| Crystal | Case | Theory | Remark | Result |
|---|---|---|---|---|
| H/Si(110) (H-capped everywhere but the reacting site) | band of the Si-H stretch of SiH bonded to three Si (one mode per cell) at the reacting site before the step SiH2Cl* → SiH* + HCl(g) (at two bonded surface atoms (Ge-SiH2Cl and Ge-H)), lateral cell size 1.3 nm² | rev-vdW-DF2 | not checked against measurements | per-cell infrared absorption intensity for light polarized normal to the surface 10 km/mol |
| aqueous reaction of HF with NbO(OH)2-NHNbO(OH)2 (a model cluster for the oxidised surface of niobium nitride) that breaks the Nb–N bond | explicit solvation by 3 further H2O, 1 mol dm⁻³ etchant, mechanism in which the metal first coordinates the new ligand | ωB97M-V/SMD//B3LYP-D4 | this method missed its lab check; the metal has fewer neighbors than in many solids, so may react far more easily than its film; the metal may hold too few waters; ωB97M-V's barriers on metals are below measured ones; forms with a further bridge, which can be much lower, were left out | Gibbs free energy barrier at 25 °C (largest rise from the reactants or any preceding minimum) 42.4 kJ/mol; base-10 logarithm of the per-bond Eyring rate in s⁻¹ at 25 °C and an etchant concentration of 1 mol L⁻¹ 5.4 |